Q: What does PET-OMat-S (machine-learned potential) give for FeZn₂Al₆ (P-62m, No. 189)?
A: The ΔHf is -0.12 eV atom⁻¹.

Q: What does HSE06+D3(BJ) give for ZrPt₄S₄Se₆ (P3m1, No. 156) (remark: doubtful: it includes the strain energy of another functional's geometry)?
A: The ΔHf is -0.70 eV atom⁻¹.

Q: What does PBEsol give for Mo₂VN (P6₃/mmc, No. 194)?
A: The ΔHf is -0.09 eV atom⁻¹.

Task: estimate the RPA@r2SCAN result for ordered AlP₀.₅Sb₀.₅ (Pmc2₁, No. 26).
Answer: ΔHf -0.51 eV atom⁻¹

Task: estimate the LDA result for Rb₂LaYO₄ (P2/m, No. 10) (remark: doubtful: it includes the strain energy of another functional's geometry).
Answer: ΔHf -2.94 eV atom⁻¹

Q: What does r2SCAN give for CuCo4Ni3 (C2/m)?
A: The ΔHf is 0.04 eV atom⁻¹.

Q: What does PET-OMat-S (machine-learned potential) give for TiFeCo₄ (F-43m, No. 216)?
A: The ΔHf is -0.15 eV atom⁻¹.

Task: estimate the PBEsol result for La₂S₂HF (Ama2, No. 40).
Answer: ΔHf -2.40 eV atom⁻¹

Q: What does LDA give for InAl₄P₂As₃ (I-4m2, No. 119)?
A: The ΔHf is -0.47 eV atom⁻¹.

Q: What does SevenNet-0 (machine-learned potential) give for CsPO₂ (P3₁21, No. 152)?
A: The ΔHf is -1.83 eV atom⁻¹.

Q: What does vdW-DF-cx give for HfWSe₄ (P2/m, No. 10) (remark: doubtful: it includes the strain energy of another functional's geometry)?
A: The ΔHf is -0.76 eV atom⁻¹.

Q: What does PBEsol give for YLuIn₂O₆ (P-3m1, No. 164)?
A: The ΔHf is -2.60 eV atom⁻¹.

Task: estimate the r2SCAN result for TaCoCu4 (F-43m).
Answer: ΔHf 0.13 eV atom⁻¹

Q: What does PBEsol give for SrMoF6 (C2/m)?
A: The ΔHf is -2.98 eV atom⁻¹.

Task: estimate the SOGGA11 result for Sn3GeN2 (P63/mmc).
Answer: ΔHf 0.42 eV atom⁻¹

Q: What does r2SCAN give for Lu2CuN3 (Immm)?
A: The ΔHf is -1.09 eV atom⁻¹.

Q: What does PBEsol give for WPb₃S₄Se₄ (R3m, No. 160)?
A: The ΔHf is -0.28 eV atom⁻¹.

Task: estimate the PET-MAD-S 1.6 (machine-learned potential) result for Ag₂BiSbSe₄ (Cmme, No. 67).
Answer: ΔHf -0.24 eV atom⁻¹

Task: estimate the r2SCAN result for LiRuPb₂O₆ (R3, No. 146).
Answer: ΔHf -1.32 eV atom⁻¹

Task: estimate the PET-MAD-S 1.6 (machine-learned potential) result for Cd₂SnSe₃S (Cm, No. 8).
Answer: ΔHf -0.62 eV atom⁻¹

Task: estimate the r2SCAN result for Cs₂CrF₂I₄ (I4/mmm, No. 139).
Answer: ΔHf -1.75 eV atom⁻¹

Task: estimate the vdW-DF-C09 result for Nb₂ReS₆ (Cm, No. 8).
Answer: ΔHf -1.34 eV atom⁻¹

Q: What does LDA give for CuPdCo₂O₄ (P2/m, No. 10) (remark: doubtful: it includes the strain energy of another functional's geometry)?
A: The ΔHf is -1.14 eV atom⁻¹.

Q: What does PBEsol give for HfVAg (P4/nmm, No. 129)?
A: The ΔHf is -0.02 eV atom⁻¹.

Q: What does rVV10 give for Li₂CdSi (Fm-3m, No. 225)?
A: The ΔHf is -0.12 eV atom⁻¹.

Q: What does r2SCAN give for AlInTeS5 (P1) (remark: doubtful: it includes the strain energy of another functional's geometry)?
A: The ΔHf is -0.56 eV atom⁻¹.

Q: What does LDA give for IrSb (P63mc)?
A: The ΔHf is 0.34 eV atom⁻¹.

Task: estimate the PET-OMAD-S (machine-learned potential) result for Sc₄Tl₄Te₇Se (R3m, No. 160).
Answer: ΔHf -0.94 eV atom⁻¹

Q: What does MACE-MPA-0 (machine-learned potential) give for TaWRhNi₅ (Amm2, No. 38)?
A: The ΔHf is -0.24 eV atom⁻¹.

Task: estimate the mBEEF result for Hf₃Zr₃PdSb₂ (P-62m, No. 189) (remark: doubtful: it includes the strain energy of another functional's geometry).
Answer: ΔHf -0.69 eV atom⁻¹

Q: What does MACE-MPA-0 (machine-learned potential) give for Fe₂B₃ (Cmcm, No. 63)?
A: The ΔHf is -0.22 eV atom⁻¹.

Q: What does r2SCAN give for MgWN₂ (P6₃/mmc, No. 194)?
A: The ΔHf is -1.11 eV atom⁻¹.